| formula | space group | system | method | remark | result | experimental value |
|---|---|---|---|---|---|---|
| orthorhombic Ca₂HfO₄(111) | Pbam, No. 55 | - | r²SCAN | - | surface energy 1.20 J/m2 | - |
| trigonal Li₅BaYCdBiSb₃ | P3m1, No. 156 | temperature: 300 | Boltzmann equation in PET-MAD, on a structure that the potential relaxed and DFT didn't | - | share of the lattice thermal conductivity that is tunnelling between modes at 300 K by the Boltzmann equation in a learned potential 19.74 %; share of the heat-carrying phonons' scattering that is by four-phonon collisions at 300 K by the Boltzmann equation in a learned potential 13.1 %; free path beyond which half of the heat is carried at 300 K by the Boltzmann equation in a learned potential 17.6 nm; lattice thermal conductivity along a at 300 K by the Boltzmann equation in a learned potential 0.97 W/(m K); lattice thermal conductivity along b at 300 K by the Boltzmann equation in a learned potential 0.97 W/(m K); lattice thermal conductivity along c at 300 K by the Boltzmann equation in a learned potential 0.61 W/(m K) | - |
| trigonal RbErBeCl₆ | P3, No. 143 | - | r2SCAN+rVV10 | - | energy of formation -2.19 eV/atom | - |
| monoclinic KNiO₂ | C2/m, No. 12 | - | HSE06 | - | frequency of the strongest Raman line in HSE06 594 cm⁻¹; scattering efficiency of the strongest Raman line above 50 cm⁻¹ in HSE06 638.4 10⁻⁹ per cm and steradian; scattering efficiency of all the Raman lines above 50 cm⁻¹, longitudinal ones aside, in HSE06 740.7 10⁻⁹ per cm and steradian; share of the strongest Raman line in the spectrum's area, in HSE06 86 %; highest vibration at Γ, without the longitudinal shift, in HSE06 619 cm⁻¹ | - |
| ThTc2 | P63/mmc | no spin | r²SCAN | - | density 12.26 g/cm³; cohesive energy 6.28 eV/atom; states at Fermi level 0.735 per eV per atom | - |
| rhombohedral As₂Se₃ | R3̄m, No. 166 | - | HSE06+D3 | - | theoretical least direct gap 0.59 eV; density 5.94 g/cm³ | As2Se3 (amorphous): density = 4.62 g/cm³ (bulk glass); As2Se3 (phase not stated): smallest direct gap = 2.0 eV (single crystal, 300 K, optical absorption) |
| cubic CaAg₄Au | F4̄3m, No. 216 | - | r²SCAN | - | density 9.39 g/cm³; energy above competing phases 76 meV/atom; cohesive energy 3.04 eV/atom; states at Fermi level 0.33 per eV per atom | - |
| monoclinic Sr₂PaP₃ | C2/m, No. 12 | - | r2SCAN+rVV10 | without LO-TO splitting | top optical phonon 313 cm-1 | - |